Computed values

DFT (r2SCAN) predicts that a neutral In vacancy in CaZnIn (space group Pnma) (24-atom cell) has a density of states within about 0.4 eV of the Fermi level of 0.425 states/eV per atom. PBEsol+DMFT predicts that the MnNi2Al3(1 1 0) surface (space group P4/mmm) (5.9 Å film) has a largest lasting moment of a d shell in the paramagnet of 2.989 μB and a largest instantaneous moment of a d shell of 3.249 μB. HISS predicts that the ordered Cd0.25Hg0.75S0.5Te0.5(11-20) surface (space group R3m) (4.4 Å film) has a calculated band gap of 2.4 eV. hybrid DFT (HSE06) predicts that the ordered In0.5Al0.5As(11-20) surface (space group P3m1) (8.3 Å film) has a calculated smallest direct gap of 2.189 eV. hybrid DFT (HSE06) predicts that Li_Mg in MgZn2S2Te (space group Imm2) (1 in 5) has a calculated widest gap near the Fermi level of 1.615 eV and a calculated gap between filled and empty levels of 0.000 eV. DFT (LDA) predicts that the MnP-type VS(1 1 0) surface (8.3 Å film) has a density of states within about 0.2 eV of the Fermi level of 0.829 states/eV per atom. DFT-PBEsol predicts that the CaB2C2(1 0 0) surface (space group I4/mcm) (8.0 Å film) has an electron affinity of 3.7 eV. DFT (r2SCAN) gives O_B in FeNiB (space group Pnma) (1 in 8) a lattice constant a of 5.653 Å, a lattice constant b of 3.085 Å, a lattice constant c of 6.321 Å, a mean distance from the doped site to its 9 nearest neighbours of 2.299 Å and a change in volume per atom of 1.704 %. MACE-MPA-0 (machine-learned potential) predicts that TaNi (space group P4/nmm) has a shear modulus (Hill average) of 66.20 GPa, a Young's modulus (Hill average) of 175.0 GPa, an elastic constant C11 of 204.4 GPa, an elastic constant C12 of 140.1 GPa, an elastic constant C13 of 129.5 GPa and an elastic constant C33 of 274.4 GPa. DFT (r2SCAN) gives Pb_Sc in CsScS2 (space group R-3m) (1 in 7) a lattice constant a of 3.927 Å, a lattice constant c of 23.90 Å, a mean distance from the doped site to its 6 nearest neighbours of 2.816 Å and a change in volume per atom of 2.587 %. optB86b-vdW predicts that the (100) surface of Pd2Au2Ag3 (space group C2/m) (8.8 Å film) has a work function of 4.8 eV. r2SCAN+SOC predicts that the Ba4PoI4(1 1 0) surface (space group C2/m) (9.2 Å film) has an ionization potential of 2.6 eV. DFT-PBEsol predicts that As_Ge (next to 2 Ge, 3 Si and 5 W) in ordered W0.8Mo0.2GeSi (space group P1) (1 in 10) has a density of states within about 0.4 eV of the Fermi level of 0.203 states/eV per atom. B3PW91 gives Ga_C in Sr2CN2ClBr (space group Cm) (12.5% Ga) a calculated widest gap near the Fermi level of 3.063 eV, a calculated gap between filled and empty levels of 2.067 eV, a net spin moment of the cell of 1 μB and a largest spin moment on one atom of 0.537 μB. vdW-DF-cx predicts that the Co2NiCu3(11-20) surface (space group P3m1) (4.9 Å film) has a density of states within about 0.2 eV of the Fermi level of 1.016 states/eV per atom and a largest spin moment on one atom of 1.865 μB. DFT (r2SCAN) predicts that S_Bi^0 (3-fold site) in a sheet of ordered BiSbS1.5Se1.5 (30-atom cell) (remark: doubtful) has an electron affinity of 5.3 eV.